Computed values

When orthorhombic Zn3PdBa (space group Cmcm) is calculated with r²SCAN, the unsigned quadrupole coupling constant (QCC) of Pd is 144 MHz and the highest zero-field quadrupole resonance frequency of the Pd nuclei is 42.2 MHz.
When trigonal CuRaKF6 (space group P312) is calculated with HSE, the calculated band gap Eg is 4.28 eV.
We ran r²SCAN on orthorhombic IrSc3 (space group Immm) and found that its DOS(EF) is 0.84 per eV per atom.
We ran r²SCAN on cubic GaPdIrMg (space group F-43m) and found that its unscreened Drude plasma frequency ħω_p is 5.93 eV, its lowest plasmon excitation energy is 18.30 eV, its −ε′/ε″ (633 nm) is 0.46, its solar absorptivity of the opaque material is 37 %, its daylight transmittance of a 10 nm film is 33 % and its absorptive part ε2 of the interband dielectric function averaged from 800 to 2500 nm is 30.